Experiment gives YCu (Pm-3m) a = 3.476 Å (CsCl type, 298 K). Calculations on YCu (space group Pm-3m) with GGA-PBEsol yield a theoretical density of 6.308 g/cc, a mean distance to the closest neighbouring atom of 2.965 Å, a cell length a of 3.424 Å and an average distance from the Cu site to its 8 nearest neighbors of 2.965 Å.